{"formula": "Cs2PbBr2ClI", "sg": "I4mm", "xc": "r2SCAN+rVV10", "remark": "doubtful: it includes the strain energy of another functional's geometry", "excess enthalpy over a mechanical mixture of I4mm Cs2PbBr3I and I4mm Cs2PbCl3I [meV atom⁻¹]": 17.56}